DFT results

compound  symmetry  case  method  work function Φ [eV]
CoNiSi4  P4/mmm  (001) facet, outermost layer Ni, subsurface 2 Si  DFT-r2SCAN  4.2
Mg3Pd4In  I4/mmm  (001) surface, ending in MgIn over 2 Pd  DFT-r2SCAN  3.6
VMn  Pm-3m  (111) surface, ending in half a plane of Mn over V  DFT-r2SCAN  3.9
LuCoC  P4_2/mmc  (001) facet, outermost layer Lu, subsurface CoC  DFT-r2SCAN  3.4
Y2CuGa2  C2/m  (001) facet, outermost layer YGa, subsurface YGa  DFT-r2SCAN  3.4
Ho2CdGe2  P4/mbm  (100) facet, outermost layer a half layer of Cd, subsurface Ge  DFT-r2SCAN  4.1
Zr6FeTe2  P-62m  (10-10) facet, outermost layer Zr, subsurface Te  DFT-r2SCAN  3.5
Sc2Pt2In  P4/mbm  (100) facet, outermost layer In, subsurface Pt  DFT-r2SCAN  4.2
CuTi2S4  R-3m  (10-11) facet, outermost layer Ti, subsurface Ti and 2 S  DFT-r2SCAN  3.8
Hf2Ga  I4/mcm  (110) facet, outermost layer 2 Hf, subsurface Hf  DFT-r2SCAN  3.5
BiIn2S4  Imma  (011) facet, outermost layer In, subsurface 2 S  r2SCAN+rVV10  5.0
Y2PdCuAl4  Amm2  (102) surface, ending in half a plane of Y over Al and PdAl  DFT-r2SCAN  3.9
NiPt3  P4/mmm  (100) surface, ending in half a plane of Pt over NiPt  DFT-r2SCAN  5.1
Ca8Sb5Te  I-4  (101) surface, ending in Ca over Te  r2SCAN+rVV10  2.6
ordered ScTiSb0.5As0.5  I4mm  (103) facet, outermost layer Ti, subsurface Sb  DFT-r2SCAN  3.7
half-Heusler TiCoSb  -  (111) facet, outermost layer Ti, subsurface Co  DFT-r2SCAN  3.6
CaCr2Al20  Fd-3m  (100) surface, ending in 2 Al over CaAl4  DFT-r2SCAN  4.0
lacunar spinel AlMo4S8  F-43m  (111) facet, outermost layer Al, subsurface S  DFT-r2SCAN  5.8
CaCuAuSi2  I-4m2  (001) surface, ending in Si over CuAu  DFT-r2SCAN  4.7
InAl3N4  Cm  (001) surface, ending in Al over N and N  DFT-r2SCAN  5.2
Zr4CN  I4_1md  (310) facet, outermost layer CN, subsurface 2 Zr  DFT-r2SCAN  3.5
TiW2AlC2  P6_3/mmc  (10-11) facet, outermost layer W, subsurface C, Al (out of AlC), W, Ti, W, C (out of AlC) and C  DFT-r2SCAN  4.0
MnCo4Ga5  P4/mmm  (100) facet, outermost layer 5 Ga, subsurface MnCo4  DFT-r2SCAN  4.0
Y8CuAl3  P63mc  (0001) surface, ending in half a plane of Y over 3 Y and 3 Al  DFT-r2SCAN  3.0
MnNi4  I4/m  (110) facet, outermost layer a half layer of Ni, subsurface Mn  DFT-r2SCAN  4.1
ZrCuGeAs  P4/nmm  (001) surface, ending in 2 Cu over As  DFT-r2SCAN  4.8
Mg2CrIr5B2  P4/mbm  (110) facet, outermost layer 2 Cr, subsurface MgIr2  DFT-r2SCAN  4.0
MnFeB2  P2_1/m  (001) facet, outermost layer Fe, subsurface B  DFT-r2SCAN  3.8
ordered Hf0.5Zr0.5Sb0.5P0.5  P6_3mc  (10-11) facet, outermost layer Zr, subsurface P  DFT-r2SCAN  3.1
Zr2TlC MAX phase  -  (10-11) facet, outermost layer Tl, subsurface Zr and C  DFT-r2SCAN  3.7
Ta3Cr3C  Fd-3m  (100) facet, outermost layer 4 Ta, subsurface Ta  DFT-r2SCAN  3.9
SrSn3  R-3m  (0001) surface, ending in Sr over 3 Sn  DFT-r2SCAN  3.3